Calculated properties

HSE run on rhombohedral La2Al3I12Cl3 [R32] finished: computed band gap Eg = 4.46 eV
r²SCAN run on tetragonal MnNi9Ga2 [P4/mmm] finished: theoretical density = 9.00 g/cm^3, ΔE vs. competing phases = 6 meV atom⁻¹, energy of cohesion = 4.48 eV per atom, electronic density of states at the Fermi level N(EF) = 0.57 per eV per atom